Computed values

According to vdW-DF-cx, zinc-blende GaSb in F-43m has a TO phonon frequency at Γ of 218 1/cm. When it is measured, the zone-centre TO phonon is 28.3 meV (zincblende, inelastic neutron scattering).